Calculations on Zr4TaIn3 (I4/mmm) with r2SCAN meta-GGA yield a resistivity–mean free path product along the worst axis of 56.0 ×10⁻¹⁶ Ω m². With r2SCAN meta-GGA, we obtain for Sr2AuZn7 (P-4m2) a resistivity–mean free path product along the worst axis of 19.8 ×10⁻¹⁶ Ω m². Calculations on Rh4ZrHf2Mg (R-3m, #166) with r2SCAN meta-GGA yield a resistivity–mean free path product along the worst axis of 10.4 ×10⁻¹⁶ Ω m². With r2SCAN meta-GGA, we obtain for AlAuAgPd (P4mm, #99) a resistivity–mean free path product along the worst axis of 10.9 ×10⁻¹⁶ Ω m².